the aqueous cleavage of the In-N bond of In(OH)2(H2O)-NHIn(OH)2(H2O) (a cluster model of InN) by F⁻ (3 further explicit waters, etchant at 1 mol/L, a path on which the metal first binds the new group) was studied in r2SCAN-D4/SMD//B3LYP-D4 (remark: this method missed its lab check; includes the metal's uptake of water; the metal may hold too few waters; forms with a further bridge, which can be much lower, were left out), where its free energy of the pre-reaction complex with respect to the isolated reactants at 25 °C equals -37.7 kJ mol⁻¹, its free energy of the In–F bond-forming transition state TS1 relative to the isolated reactants at 25 °C equals -7.6 kJ mol⁻¹, its Gibbs free energy change ΔG on going from the separated reactants to the second TS (In–N scission) at 25 °C equals 15.3 kJ mol⁻¹ and its Gibbs free energy of the product complex relative to the separated reactants at 25 °C equals -56.5 kJ mol⁻¹.
Within r2SCAN+rVV10, one Mg atom on free-standing monolayer 1H-WSe2 with two neighbouring Se vacancies in the upper face (where it lands from above, in a periodic sheet of 79 atoms) is found to have a HOMO energy relative to the vacuum level on the atom's side of -4.62 eV and a lowest unoccupied eigenvalue aligned to the electrostatic vacuum potential on the atom's side of -4.01 eV.
the (CH3)2NNH2 adsorbate on Rh(111) precovered with acetylacetonate (acac) at an areal density of 1.9 nm⁻² (1.57 nm² cell, acac: acetylacetonate) was studied in optB88-vdW//rev-vdW-DF2 (remark: the same calculation in rev-vdW-DF2 missed its lab check on clean surfaces; the clean surface's cell may differ in width), where its ΔE$_{ads}$ relative to the clean surface (positive = weaker adsorption) equals -0.12 eV.
Within HSE06 on r2SCAN geometries, the 4H polytype of SiC (P6₃mc) in which beryllium occupies 1.56% of the carbon sites (7.6×10²⁰ dopants per cm³) (periodic neutral impurity centers of 3m symmetry, pseudo-cubic site with a first shell of 4 Si, pristine r2SCAN lattice vectors, non-SOC calculation) (remark: not checked against measurements; another form is close in energy, and other methods may prefer it; the valence band edge is ill-defined) is found to have a calculated lowest majority-spin in-gap impurity band centre, E − E$_{VBM}$ of 0.25 eV, a calculated lowest majority-spin in-gap impurity band, lower edge relative to the valence band maximum of 0.13 eV, a calculated maximum energy of the lowest majority-spin defect band in the gap above the valence band edge of 0.62 eV, an electron filling of the lowest-lying majority-spin impurity band within the bandgap of 100 %, a Be weight of the lowest majority-spin impurity band in the band gap of 25 % and a fraction on the neighbours of Be of the lowest majority-spin impurity band in the gap of 27 %.
The reaction SiH2Cl2(g) → SiH2Cl* + Cl* (dissociative adsorption; SiH2Cl goes to the P atom and Cl to the Ge atom) at the two atoms of one dimer (bare Ge and bare P) on otherwise H-terminated Ge(001)-(2×1) (2.56 nm² simulation cell) was studied in r2SCAN+rVV10, where its ZPE contribution to the surface reaction barrier E$_{a}$, referenced to the adsorbed reactant equals -0.01 eV, its ZPE correction to the transition state energy, referenced to the separated reactants equals 0.01 eV, its zero-point vibrational energy (ZPVE) correction to the adsorption energy of the reactant before it reacts equals 0.02 eV and its ZPE contribution to the overall reaction energy, from the separated reactants to the product equals 0.01 eV.
Cr on Ge's site in Ge4Se3S in P-1 (an ordered alloy, on the 2i site with 1 S + 2 Se neighbours at a mean 2.53 Å) was studied in DD-RSH-CAM (remark: this method missed its lab check), where its only thermodynamically stable charge state equals 0.00 e.
Within HSE06, a Si–Sc defect pair (Si$_{\mathrm{Hf}}$–Sc$_{\mathrm{Hf}}$) in m-HfO$_{2}$ (charge 0, spin 1/2, about C1 symmetry, nucleus: Hf with 7 O at 2.02 to 2.33 Å, 3.54 Å from the atom with the most spin) (remark: a lower, rearranged state exists; the isotropic part lacks core polarization) is found to have an isotropic hyperfine coupling constant of ¹⁷⁷Hf of -9.33 MHz and a dipolar ¹⁷⁷Hf hyperfine coupling constant T (A∥ = a$_{iso}$ + 2T) of 0.70 MHz.
Within r2SCAN+rVV10 on rescaled r2SCAN geometries, S trapped at a vacancy of Ir in IrO2 in P42/mnm (remark: not checked against measurements) is found to have a log₁₀(N$_{vac}$/N$_{host}$) for a trapped S fraction of 0.5 at T = 100 °C of -72.7, a log₁₀(N$_{vac}$/N$_{host}$) for a trapped S fraction of 0.5 at T = 400 °C of -40.6 and a log₁₀(N$_{vac}$/N$_{host}$) for a trapped S fraction of 0.5 at T = 800 °C of -25.8.
The reaction Ni* + 2 F* + C2H6(g) → Ni vacancy + NiF(C2H5)(g) + HF(g) at a top Ni atom (originally bonded to 5 F) on NiF2(110) (1.20 nm² cell) was studied in ωB97M-V//r2SCAN+rVV10 (remark: r2SCAN+rVV10 missed its lab check on which materials etch; another spin state is close in energy), where its energy change of the overall reaction per etched atom equals 7.11 eV.
Within PBEsol on rescaled r2SCAN geometries, a free-standing 1.12 nm thick (101) film of CuAl2 in I4/mcm (18 atomic layers, both faces Al-terminated and cut 0.34 Å above the next Cu layer, with 4.3 Cl atoms/nm² adsorbed in an ordered layer on the top face) is found to have a N(E$_{F}$) per atom of the conductor of 0.308 states/(eV atom).
Within HSE06, hydrogen interstitial (H_i) in a-In-Si-Zn-O with In:Si:Zn = 3:1:2 (avg. over sites) (remark: a learned potential made the glass; probably too shallow; leaves out levels buried in the valence band, so may be too shallow) is found to have an E$_{KS}$ − E$_{CBM}$ for the occupied H level, q = -1 of -2.06 eV.
A C atom (bonded to 3 H and N; one of 4 alike) of intact adsorbed W(NtBu)2(NMe2)2 on clean Ru(0001) surface (surface coverage 0.63 nm⁻²) was studied in r2SCAN ΔSCF on r2SCAN+rVV10 geometries (remark: its lab check passed, but had no case like this; partly dissociated, with a bond stretched by over 18%; at best metastable, as a reacted form is lower), where its C 1s binding energy (referenced to the Fermi level, calibrated to one measured line) equals 285.27 eV.
Within r2SCAN+rVV10//rev-vdW-DF2, Al(CH$_{3}$)$_{3}$* dissociation to Al(CH$_{3}$)$_{2}$* and CH$_{3}$* on the Al-terminated Al$_{3}$Ta(110) surface at a precoverage of 7.2 Br nm⁻² (periodic surface cell of 1.4 square nanometres) (remark: the same calculation in rev-vdW-DF2 missed its lab check on clean surfaces' barriers; the layer has a lower arrangement that the search missed; the surface itself rearranges; counts from the reactant's rearranged layer; may include a further rebuilding of the surface; it binds differently on the clean surface; the clean surface's value is doubtful) is found to have a transition-state destabilization relative to the clean surface, both energies referenced to the gas (positive = less stable) of 0.89 eV.
the homogeneous gas-phase silylation step IrCl3 + SiHCl3 → Ir(SiCl3)Cl2 + HCl was studied in CCSD(T)//ωB97X-D3(BJ) (remark: not checked against measurements; a large T1 diagnostic; strong spin-orbit coupling is left out), where its heat of reaction ΔH at 298 K equals -82.5 kJ mol⁻¹.
Within r2SCAN on r2SCAN+rVV10 geometries, an O atom (in C2H7NOSb; bonded to H and Sb; accepting an H bond from O) of the adsorbed product of the step O-Sb(NMe2)2* + H2O → O-Sb(NMe2)(OH)* + HNMe2 (earlier: Sb(NMe2)3 binds at O-H and loses NMe2 as HNMe2) on SiO$_{2}$(101) (α-cristobalite, single SiOH: 4.9 nm⁻²) (surface coverage 0.61 nm⁻²) (remark: the product may have lower forms; less sure, as electrons probably drifted into a level that the hole pulls down) is found to have an O Bader charge (core-hole state, incl. hole charge) of -0.80 e and a core-hole-induced increase in the adsorbate's Bader electron count (overestimates CT) of 0.16.
the homogeneous gas-phase protolytic reaction between SiH2I2 and CH3SH producing SiH2ISCH3 and HI was studied in PW6B95-D3(BJ)//ωB97X-D3(BJ) (remark: the same calculation in ωB97M-V missed its lab check on activation energies; part of the path wasn't followed, so the barrier may be higher), where its activation enthalpy at 298 K relative to the separated reactants on the singlet surface equals 60.6 kJ mol⁻¹.
Within r2SCAN+rVV10//rev-vdW-DF2, atomic Cl adsorbed on Si-terminated TaSi2(10-12) precovered with 9.2 Cl per nm² (1.53 nm² cell) (remark: the same calculation in rev-vdW-DF2 missed its lab check on clean surfaces; the surface itself rearranges; the layer rearranges into a higher form than its reference, and a lower one may exist; an adsorbed state may be short-lived; the layer has a lower arrangement that the search missed; may include a further rebuilding of the surface; the layer is metastable) is found to have an energy of adsorption (negative = exothermic) of -2.35 eV and a ΔE$_{ads}$ relative to the clean surface (positive = weaker adsorption) of 1.38 eV.
Within r2SCAN, Hf-segregated Mo(110)/TiN(001) coincidence interface (1 solute per 0.84 nm², 12:10 surface unit cell match, twist angle 26.2°, TiN strain -1.9% and -4.1%) (remark: this method missed its lab check; an idealized interface, with no sites tried inside the TiN; the fracture surfaces are metastable) is found to have a ΔW$_{sep}$ per solute atom (Rice-Wang), solute on the Mo fracture surface, negative for embrittlement of -0.36 eV and a change in work of separation per area for cleavage that leaves the solute on molybdenum of -0.07 J/m2.
Within TASK, C on N's site with added H near the interface of Al2O3 on GaN(0001) (Al$_{2}$O$_{3}$/GaN interface 2, nitrogen-polar (000$\bar{1}$) orientation of the GaN, 6.1 Å into the GaN) (remark: one site in one model; shallow levels aren't counted) is found to have an equilibrium defect charge state across the full band gap of GaN of 0.00 e.
the Ir(211) surface step *Ir(acac)2 + *H → *Ir(acac) + *Hacac (Hacac: acetylacetone (enol), acac: acetylacetonate) was studied in harmonic transition-state theory on r2SCAN+rVV10//rev-vdW-DF2 (remark: the same calculation in rev-vdW-DF2 missed its lab check on barriers; the saddle is only one stage's, and another may be higher; the barrier may be far too high, as the path may not begin at the reactant's lowest pose; DFT didn't follow the whole path), where its log10 of the forward rate constant in site⁻¹ s⁻¹ at 200 °C and unit coverages equals -4.7, its log10 of the forward rate constant in site⁻¹ s⁻¹ at 300 °C and unit coverages equals -1.6, its log10 of the forward rate constant in site⁻¹ s⁻¹ at 400 °C and unit coverages equals 0.6 and its lg(k$_{rev}$/s⁻¹) at 300 °C, site-normalised, unit coverages equals 1.5.
An In atom (neighbours O at 2.06, 2.10, 2.15, 2.17 and 2.29 Å; nearest metal Ga at 2.96 Å; 3.76 Å from the defect) at an O vacancy (charge +2; the missing O was bonded to 3 Ga; nearest metals Ga at 2.0 Å, Ga at 2.2 Å, Ga at 2.3 Å, Ga at 3.2 Å and In at 3.5 Å) in amorphous indium-gallium oxide (1:1 In:Ga) was studied in LAK ΔSCF on r2SCAN geometries (remark: not checked against measurements; a learned potential made the glass; without the cell's charged background, about 0.2 eV higher per unit of positive charge), where its In 3d core-level binding energy shift relative to the In average in the defect-free film equals 0.20 eV.
2H-WSe2 (P63/mmc) with Cl on 6.25% of the Se sites (2.0×10²¹ cm⁻³) (bulk layered crystal, periodic array of neutral dopants, at the undoped r2SCAN+rVV10 lattice) was studied in r2SCAN on r2SCAN+rVV10 geometries (remark: not checked against measurements), where its spin-orbit-induced change in the band-filling energy E$_{F}$ − E$_{c}$ of the undoped host at equivalent rigid-band electron doping equals -0.016 eV.
gaseous B(NH2)2 (name: diamidoboron) was studied in G0W0@ωB97X-D3(BJ)//ωB97X-D3(BJ) (remark: not checked against measurements), where its E$_{B}$ of occupied level 1 (numbered from the HOMO, degenerate levels grouped) equals 7.9 eV, its E$_{B}$ of occupied level 2 (numbered from the HOMO, degenerate levels grouped) equals 9.8 eV, its E$_{B}$ of occupied level 3 (numbered from the HOMO, degenerate levels grouped) equals 11.8 eV, its E$_{B}$ of occupied level 4 (numbered from the HOMO, degenerate levels grouped) equals 15.3 eV, its E$_{B}$ of occupied level 5 (numbered from the HOMO, degenerate levels grouped) equals 17.0 eV and its E$_{B}$ of occupied level 6 (numbered from the HOMO, degenerate levels grouped) equals 17.5 eV.
Si–O scission (cluster: Si(CH$_{3}$)(OH)$_{2}$-OSi(OH)$_{3}$, model for: low-k SiCOH, etchant: aq. H$_{3}$PO$_{4}$ with H$_{3}$O⁺) (associative route in 1 M pre-associated etchant with 3 extra explicit solvent waters) was studied in LC-ωPBE-D3(BJ)/SMD//B3LYP-D4 (remark: this method missed its lab check; the change with temperature is unreliable), where its per-bond log10 TST rate (rate in s⁻¹) for 1 M preassociated etchant at T = 80 °C equals -0.6 and its per-bond log10 TST rate (rate in s⁻¹) for 1 M preassociated etchant at T = 160 °C equals -0.1.
the ligand-exchange pathway from Pt(CH$_{3}$)F$_{5}$ + Al(CH$_{3}$)$_{3}$ to Pt(CH$_{3}$)$_{2}$F$_{4}$ + Al(CH$_{3}$)$_{2}$F in the gas phase was studied in r2SCAN-D4//ωB97X-D3(BJ) (remark: not checked against measurements; a species has a lower, rearranged form; strong spin-orbit coupling is left out; a species is a high-lying triplet, not what would really form), where its heat of reaction ΔH at 298 K equals -340.4 kJ mol⁻¹.
carbon on the oxygen site near the interface of a-Al$_{2}$O$_{3}$ on a-InGaZnO$_{4}$ (z = 2.8 Å into amorphous InGaZnO$_{4}$, with z = 0 at interface 1) was studied in HSE06 (remark: one site in one model; one charge is only metastable; the glass itself may hold the carrier; includes a wider rearrangement of the stack; an unsure charge correction; this method missed its lab check), where its +6/+4 CTL referenced to the VBM of amorphous InGaZnO$_{4}$ equals 2.94 eV.
Within r2SCAN, O interstitial near the o-Hf$_{0.5}$Zr$_{0.5}$O$_{2}$(100)/a-SiO$_{2}$ interface (0.4 Å into the orthorhombic Hf0.5Zr0.5O2 from interface 2, bonded to 1 Hf + 1 Si + 1 Zr at charge +2, bonded to 1 Hf + 1 Si + 1 Zr at charge -2) (remark: one site in one model; the defect moves or rebonds away from this site; the same calculation in HSE06 missed its lab check) is found to have a U_eff (q = 0) of 1.67 eV and a U_eff (q = -1) of -1.48 eV.
Within r2SCAN+rVV10 with HSE06 band edges, Ga incorporated on the Sb sublattice in stibnite Sb$_{2}$S$_{3}$ (Wyckoff position 4c, coordinated by 5 S at an average distance of 2.70 Å, most favourable growth conditions, Δμ_Ga = -1.25 eV and Δμ_Sb = 0 eV relative to the elemental phases) (remark: not checked against measurements) is found to have a formation energy E$_{f}$ of the defect with charge 0 for a Fermi level at the top of the valence band of 0.78 eV and a defect formation energy with E$_{F}$ halfway between the VBM and CBM of 0.78 eV.
interstitially incorporated W in amorphous Zr$_{2}$Al$_{2}$O$_{7}$ (+3 charge state, Fermi level at the middle of the gap, averaged over supercells using the most stable site in each) was studied in HSE06 on r2SCAN geometries (remark: not checked against measurements; a learned potential made the glass), where its solution energy (atomic W reference) equals -6.01 eV.
Within HSE06 on r2SCAN geometries, an O vacancy with one H 2.8 Å away (charge 0; as H on metal; the missing O was bonded to 2 In, 1 Ga and 1 Zn; the metals nearest to the vacant site are In at 1.2 Å, Zn at 1.9 Å, Ga at 2.5 Å, In at 3.2 Å and Zn at 3.4 Å) in amorphous InGaZnO_x (In/Ga/Zn molar ratio 1/3/6) (remark: not checked against measurements; a learned potential made the glass; it may ionize in a larger cell; this form is never the stable one in HSE06) is found to have an overall ESR hyperfine broadening from In, Ga and H nuclei (standard deviation σ) of 484.4 mT, a standard deviation of the full EPR spectrum due to In, Ga and H hyperfine splittings excluding the largest-contributing nucleus of 15.0 mT and a PR_spin (fraction of cell, ≈150 atoms) of 0.042.
F-covered GaAs(110) at a coverage of 13.3 F atoms/nm², starting from the clean surface (in-plane supercell area: 1.35 nm2) was studied in r2SCAN+rVV10 (remark: a rebuilt layer, which a real surface needn't reach; from a provisional projection), where its average per-bond F–Ga ICOHP of introduced fluorine (coordinated by 2 Ga, at least one exceeding its height by more than 0.6 Å) equals -4.23 eV and its ICOBI_avg(F–Ga) for introduced F bound to 2 Ga (the highest of them more than 0.6 Å above that F) equals 0.37.
A C atom (in C3H9Si; bonded to 3 H and Si; one of 3 alike) of reacted SiMe3Cl (split into C3H9Si (on F) and Cl (on Al)) on AlN(0001) surface with three F atoms per four surface Al atoms (surface coverage 1.00 nm⁻²) was studied in HSE06 ΔSCF on r2SCAN+rVV10 geometries (remark: not checked against measurements; the slab has an unscreened polarization field; other products may be lower), where its core-level shift (CLS) of C 1s relative to the C atom with 3 H and one Si as nearest neighbors in the free Me3SiCl molecule equals -0.81 eV.